Computed values

1. Sr7H12Br2 (space group P-6), neutral Br vacancy (15-fold site), 63-atom cell: HSE06 hybrid DFT avg. 1NN radial relaxation around the defect (+ outward, − inward) -0.031 Å, displacement d_max of the most displaced host atom 0.049 Å
2. GaBAs2 (space group P3m1, no. 156), neutral arsenic-site vacancy (next to 3 B and 1 Ga), 36-site supercell: r2SCAN meta-GGA avg. 1NN radial relaxation around the defect (+ outward, − inward) -0.649 Å, displacement d_max of the most displaced host atom 2.657 Å
3. Mg3S2Se (space group Cc, no. 9), neutral sulfur-site vacancy (site 1 of 2), 72-site supercell: r2SCAN meta-GGA avg. 1NN radial relaxation around the defect (+ outward, − inward) -0.214 Å, displacement d_max of the most displaced host atom 0.231 Å
4. CuSc6Te2 (space group P-62m, no. 189), neutral scandium-site vacancy (11-fold site), 27-site supercell: r2SCAN meta-GGA avg. 1NN radial relaxation around the defect (+ outward, − inward) -0.008 Å, displacement d_max of the most displaced host atom 0.167 Å
5. Co4NiCu3 (space group R-3m), neutral Cu vacancy, 32-atom cell: r2SCAN meta-GGA avg. 1NN radial relaxation around the defect (+ outward, − inward) -0.038 Å, displacement d_max of the most displaced host atom 0.054 Å
6. Al7GaP3As5 (space group Pm, no. 6), neutral aluminum-site vacancy (site 6 of 7), 32-site supercell: DFT (PBEsol) avg. 1NN radial relaxation around the defect (+ outward, − inward) -0.137 Å, displacement d_max of the most displaced host atom 0.202 Å
7. OsRb2O2F4 (space group C2/m, no. 12), neutral rubidium-site vacancy, 36-site supercell: r2SCAN meta-GGA avg. 1NN radial relaxation around the defect (+ outward, − inward) 0.049 Å, displacement d_max of the most displaced host atom 0.202 Å
8. Sc4AsSb3 (space group Cmmm, no. 65), neutral antimony-on-arsenic antisite, 32-site supercell: r2SCAN meta-GGA avg. 1NN radial relaxation around the defect (+ outward, − inward) 0.109 Å, displacement d_max of the most displaced host atom 0.115 Å
9. NiPt4Ba2Ge3 (space group P-4m2, no. 115), neutral germanium-site vacancy (4-fold site), 30-site supercell: r2SCAN meta-GGA avg. 1NN radial relaxation around the defect (+ outward, − inward) 0.209 Å, displacement d_max of the most displaced host atom 0.210 Å
10. spinel SnGe2N4, neutral nitrogen-site vacancy, 28-site supercell: r2SCAN meta-GGA avg. 1NN radial relaxation around the defect (+ outward, − inward) 0.009 Å, displacement d_max of the most displaced host atom 0.263 Å
11. Sn2GeSi9 (space group Pmm2, no. 25), neutral silicon-on-germanium antisite, 48-site supercell: r2SCAN meta-GGA avg. 1NN radial relaxation around the defect (+ outward, − inward) -0.036 Å, displacement d_max of the most displaced host atom 0.037 Å
12. PdCoLa2C (space group P4/mmm, no. 123), neutral lanthanum-site vacancy, 30-site supercell: r2SCAN meta-GGA avg. 1NN radial relaxation around the defect (+ outward, − inward) 0.013 Å, displacement d_max of the most displaced host atom 1.049 Å
13. ScCr2AlS6 (space group R3), neutral Al-on-Cr antisite (site 2 of 2), 30-atom cell: r2SCAN meta-GGA avg. 1NN radial relaxation around the defect (+ outward, − inward) 0.001 Å, displacement d_max of the most displaced host atom 0.024 Å
14. Al3CuMg3Ge2 (space group P31m, no. 157), neutral aluminum-site vacancy, 27-site supercell: r2SCAN meta-GGA avg. 1NN radial relaxation around the defect (+ outward, − inward) -0.038 Å, displacement d_max of the most displaced host atom 0.163 Å
15. TaWS4 (space group Pmmn), neutral S vacancy (next to 2 Ta and 1 W), 24-atom cell: r2SCAN+D3(BJ) avg. 1NN radial relaxation around the defect (+ outward, − inward) -0.100 Å, displacement d_max of the most displaced host atom 0.113 Å
16. Al2W3Zr3C4 (space group P-3m1, no. 164), neutral aluminum-site vacancy, 48-site supercell: r2SCAN meta-GGA avg. 1NN radial relaxation around the defect (+ outward, − inward) -0.004 Å, displacement d_max of the most displaced host atom 0.045 Å
17. InCuSrS3 (space group Cmcm, no. 63), neutral strontium-site vacancy, 36-site supercell: DFT (PBEsol) avg. 1NN radial relaxation around the defect (+ outward, − inward) 0.036 Å, displacement d_max of the most displaced host atom 0.129 Å
18. Ga5AlN6 (space group C222), neutral Ga vacancy (site 1 of 3), 24-atom cell: r2SCAN meta-GGA (remark: doubtful: the cell, or its vacuum, may be too small for this result) avg. 1NN radial relaxation around the defect (+ outward, − inward) 0.472 Å, displacement d_max of the most displaced host atom 0.812 Å
19. In2ScS4 (space group Imma, no. 74), neutral sulfur-site vacancy (next to 2 In and 2 Sc), 28-site supercell: r2SCAN meta-GGA avg. 1NN radial relaxation around the defect (+ outward, − inward) -0.276 Å, displacement d_max of the most displaced host atom 1.042 Å
20. Ni2Pt2Co (space group I4mm, no. 107), neutral cobalt-on-nickel antisite (next to 4 Co, 4 Ni and 4 Pt), 25-site supercell: DFT (PBEsol) avg. 1NN radial relaxation around the defect (+ outward, − inward) -0.006 Å, displacement d_max of the most displaced host atom 0.012 Å
21. Cd2Mg2KAs3 (space group R-3m, no. 166), neutral potassium-site vacancy, 32-site supercell: r2SCAN meta-GGA avg. 1NN radial relaxation around the defect (+ outward, − inward) -0.026 Å, displacement d_max of the most displaced host atom 0.094 Å
22. CuPd3O6 (space group Cmmm, no. 65), neutral copper-on-palladium antisite (4-fold site), 30-site supercell: r2SCAN meta-GGA avg. 1NN radial relaxation around the defect (+ outward, − inward) -0.085 Å, displacement d_max of the most displaced host atom 0.098 Å
23. Pt12ScMg3 (space group P4/mmm, no. 123), neutral scandium-on-magnesium antisite (site 2 of 2), 32-site supercell: r2SCAN meta-GGA avg. 1NN radial relaxation around the defect (+ outward, − inward) 0.011 Å, displacement d_max of the most displaced host atom 0.035 Å
24. Au7Ni (space group Fm-3m, no. 225), neutral nickel-site vacancy, 32-site supercell: r2SCAN meta-GGA avg. 1NN radial relaxation around the defect (+ outward, − inward) 0.007 Å, displacement d_max of the most displaced host atom 0.007 Å